Compound  Case  Theory  Remark  Net spin on the atom (in its Voronoi cell) [electrons]
ferroelectric orthorhombic hafnium(IV) oxide  aluminum-yttrium pair (Al(Hf)–Y(Hf)), charge -1, spin 1/2, about C1 symmetry, nucleus: Hf with 7 O at 2.02 to 2.29 Å, 2.29 Å from the atom with the most spin  PBEsol on HSE06 geometries  this charge is never the stable one; the electron may be partly the host's own  -0.006